{"formula": "cubic Y2O3", "sg": "Ia-3", "case": "interstitial H next to interstitial O, charge 0, spin 1/2, about C1 symmetry, nucleus: Y with 7 O at 2.25 to 2.47 Å, 2.47 Å from the atom with the most spin", "xc": "PBEsol on HSE06 geometries", "remark": "this charge is never the stable one; the isotropic part lacks core polarization", "⁸⁹Y Fermi contact coupling a_iso [MHz]": 0.61, "A_dip(⁸⁹Y) (A∥ = A_iso + 2A_dip) [MHz]": -1.29}